r2SCAN gives ReNbSi (space group Ima2) an absorption cross section per unit volume of a small sphere in water from 400 to 700 nm of 8.0 μm²/μm³ and an absorption cross section per unit volume of a small sphere in water from 700 to 1350 nm of 3.1 μm²/μm³.
r2SCAN+U predicts that CuMn5P6O24 (space group P1) has a nearest-neighbour P–O distance of 1.50 angstrom, a nearest-neighbour Mn–O distance of 1.84 angstrom and a nearest-neighbour Cu–O distance of 1.92 angstrom.
r2SCAN predicts that AuLaO (space group P4/nmm) has a K/G of 5.18, a longitudinal speed of sound of 3.26 km/s, a speed of sound (transverse waves) of 1.28 km/s, a mean sound speed of 1.45 km/s, a ΘD of 157 K and a minimum lattice contribution to the thermal conductivity of 0.43 W/mK.
r2SCAN predicts that Nd2O2Se (space group P-3m1) has a valence-band hole effective mass within the ab plane of 0.64 m_e and a c-axis hole mass mh,c of 3.1 m_e.
r2SCAN+rVV10 gives RhTlK2Cl8 (space group P2/m) a c-axis hole mass mh,c of 1.8 m_e and an a-axis hole mass mh,a of 26 m_e.
r2SCAN gives Pt3Ru4Ni2 (space group C2/m) an Im ε_inter at ħω = 3 eV of 18 and an Im ε_inter at ħω = 5 eV of 5.7.
r2SCAN+rVV10 gives Cs4P2Se9 (space group C2/c) an n-type DOS effective mass of 2.7 m_e, a conduction band effective density of states Nc at 300 K of 1.1e+20 cm^-3, an E_CB2 − E_CB1 of 0.03 eV, a hole eff. mass of 7.1 m_e, a valence-band density-of-states effective mass of 9.1 m_e and an effective density of states at the valence band edge at 300 K of 6.9e+20 cm^-3.
r2SCAN predicts that V3Ru3Pt2 (space group Pmmm) has a V/N of 14 Å³ per atom.
r2SCAN gives AgPdY2 (space group P4/mmm) a shear modulus μ of 27.3 GPa, a Young modulus of 73.7 GPa, a Poisson ratio (ν) of 0.35, a density of 7.20 g/cc, an incompressibility K of 82.6 GPa and a universal elastic anisotropy index of 0.06.
r2SCAN gives LaRh2Al3 (space group P6/mmm) a nearest-neighbour Rh–Al distance of 2.59 angstrom and a nearest-neighbour La–Rh distance of 3.20 angstrom.
r2SCAN+rVV10 predicts that Ni2TaTeSe (space group Pnma) has an occupation n_3d per Ni atom of 8.8, a normalized first moment of the occupied Ni 3d projected density of states about EF of -2.40 eV, an occupation n_5d per Ta atom of 4.0, a normalized first moment of the occupied Ta 5d projected density of states about EF of -3.24 eV, an occupation n_5s per Te atom of 1.8 and a normalized first moment of the occupied Te 5s projected density of states about EF of -11.95 eV.
r2SCAN gives Ni6WV (space group Pmm2) a DOS at EF with SOC of 0.64 per eV per atom and a cohesive energy Ec including the spin-orbit interaction of 5.10 eV per atom.
r2SCAN gives Al3CuNi2 (space group P4/mmm) an orbital-resolved DOS at EF for Ni 3d (eV⁻¹ per Ni atom) of 0.40, an orbital-resolved DOS at EF for Cu 3d (eV⁻¹ per Cu atom) of 0.053 and an orbital-resolved DOS at EF for Al 3p (eV⁻¹ per Al atom) of 0.22.
r2SCAN gives TlSe-type InKS2 a shear modulus μ of 16.6 GPa, a Young modulus of 41.6 GPa, a Poisson ratio (ν) of 0.25, a density of 3.54 g/cc, an incompressibility K of 26.3 GPa and a universal elastic anisotropy index of 1.3.
r2SCAN+rVV10 predicts that Sn2YNaBr8 (space group P2/m) has a me* along [101] of 0.25 m_e, an electron effective mass along a direction 4° from [10−1] of 3.0 m_e and a me*[010] of 6.0 m_e.
r2SCAN gives SrScIn2 (space group P4/mmm) an orbital-resolved DOS at EF for Sc 3d (eV⁻¹ per Sc atom) of 0.49, an orbital-resolved DOS at EF for Sr 4d (eV⁻¹ per Sr atom) of 0.32, an orbital-resolved DOS at EF for In 5s (eV⁻¹ per In atom) of 0.038 and an orbital-resolved DOS at EF for In 5p (eV⁻¹ per In atom) of 0.28.
r2SCAN+rVV10 gives BaCaNi (space group P21/m) a L* value of 75, a redness (a*) of 5, a colour coordinate b* of -3 and a CIELAB chroma C* of 6.
r2SCAN gives Hf2GaN (space group R3m) an Im ε_inter at ħω = 0.5 eV of 30, an Im ε_inter at ħω = 0.75 eV of 18, an Im ε_inter at ħω = 1 eV of 21, an Im ε_inter at ħω = 1.25 eV of 25, an Im ε_inter at ħω = 1.5 eV of 25 and an Im ε_inter at ħω = 2 eV of 17.
r2SCAN+rVV10 predicts that Au2Tl3Br7 (space group I4/mmm) has a width of the hyperbolic region of 0.74 eV and an average interband dielectric loss factor ε″ over the 800–2500 nm band of 7.1.
r2SCAN gives MgCe2N2Se2 (space group C2/m) a V/N of 19 Å³ per atom.
r2SCAN+rVV10 predicts that LiAg5Br8 (space group I-4) has an Im ε_inter at ħω = 3 eV of 0.38 and an Im ε_inter at ħω = 5 eV of 3.4.
HSE06 predicts that Ir3CoSr4O12 (space group P-1) has a largest sphere-integrated Co moment magnitude of 2.69 μ_B, a largest sphere-integrated Ir moment magnitude of 0.93 μ_B and a largest sphere-integrated O moment magnitude of 0.29 μ_B.
r2SCAN gives Pb3Y2Sn3S12 (space group Pmc21) a distance to the convex hull of 7 meV atom⁻¹, a cohesive energy of 4.12 eV per atom, a density of 5.51 g/cc and a ΔHf (incl. SOC) of -0.982 eV per atom. Experimentally, it has a density of 5.6622 g/cm³ (orthorhombic, calculated from X-ray cell).
r2SCAN gives MnMo4Si3 (space group I4/mcm) a d ln M/d ln V of 1.85 and an incompressibility K of 228 GPa.
r2SCAN+rVV10 gives InCs4Br6 (space group P4/mnc) an unsigned quadrupole coupling constant (QCC) of In of 153 MHz and a highest nuclear quadrupole resonance frequency of indium of 25.5 MHz.
r2SCAN predicts that Al2AuPdBa (space group P4/nmm) has a nearest-neighbour Pd–Al distance of 2.54 angstrom, a nearest-neighbour Au–Al distance of 2.66 angstrom and a nearest-neighbour Ba–Pd distance of 3.43 angstrom.
r2SCAN+rVV10 predicts that Pt(NO3)2 (space group P21/c) has an electron effective mass m* of 2.20 m_e.
r2SCAN+rVV10 gives AgHgNpCl6 (space group P312) a heat of formation of -1.5 eV per atom.
r2SCAN predicts that InPt2Ce2 (space group P4/mbm) has an occupation n_5d per Ce atom of 2.2, a normalized first moment of the occupied Ce 5d projected density of states about EF of -2.88 eV, an occupation n_4f per Ce atom of 1.1, a normalized first moment of the occupied Ce 4f projected density of states about EF of -0.52 eV, an occupation n_5d per Pt atom of 8.9 and a normalized first moment of the occupied Pt 5d projected density of states about EF of -3.49 eV.
r2SCAN+U shifted to the HSE06 gap predicts that VLiSi2O6 clinopyroxene (space group C2/c) has a photon energy hν at the 1 per micron onset of direct absorption of 3.56 eV, a computed offset of the absorption onset above the band gap of 0.13 eV, a photon energy hν at the 10 per micron onset of direct absorption of 5.64 eV, an absorption coefficient at 589 nm from direct transitions of 0.00 per μm and an ideal solar cell efficiency for a 0.5 μm thick absorber with direct absorption only of 0.5 %.
r2SCAN predicts that Ga2SeS2 (space group Cc) has an average Bader volume of Ga of 13.2 Å³, an average Bader volume of Se of 30.3 Å³ and an average Bader volume of S of 29.2 Å³.
r2SCAN+U gives ULiCl4 (space group I41/a) a local magnetic moment on U of 2.75 μ_B.